ZnIn2SnO6 [Ibca] was studied in G0W0@r2SCAN, where its computed difference between the direct and fundamental G0W0 band gaps without excitonic effects equals 0.00 eV.